At the a mean-field microkinetic model on optB88-vdW//rev-vdW-DF2 (worse than guessing on published processes) level, Rh growth on Rh(111) by thermal ALD, half-cycle A: RhH(PF3)4, half-cycle B: HCHO (doses: 10 Pa for 2 s then 100 Pa for 10 s, with 5 s purges) (remark: this model missed its lab check; no growth of Rh, with solid Rh2P favoured; that may be false, as this functional puts deposition too far uphill; the precursor alone deposits more if its residues can form a compound; not yet steady) shows a net growth per cycle (GPC) of Rh at 300 °C of 0.11 atoms/nm². According to a mean-field microkinetic model on rev-vdW-DF2 (worse than guessing on published processes), thermal ALD of RhSi on Si-terminated MnP-type RhSi(011) (axes b < a < c) from Rh(Me-amd)(CO)2, then SiH3N(CH3)2 (doses: 10 Pa for 2 s then 100 Pa for 10 s, with 5 s purges, Me-amd: N,N'-dimethylacetamidinate) (remark: this model missed its lab check; growth from the precursor alone may be false; the precursor already loosens a ligand as it lands; the model has no sink for the precursor's carbon, so any that stays limits growth; unlimited, CVD-like growth from an endless supply of gas, with solid C favoured) has a net growth per cycle (GPC) of Rh at 200 °C of 3.1 atoms/nm², a net growth per cycle (GPC) of Si at 200 °C of 4.1 atoms/nm², a net growth per cycle (GPC) of Rh at 300 °C of 380 atoms/nm², a net growth per cycle (GPC) of Si at 300 °C of 500 atoms/nm², a net growth per cycle (GPC) of Rh at 400 °C of 14000 atoms/nm² and a net growth per cycle (GPC) of Si at 400 °C of 19000 atoms/nm².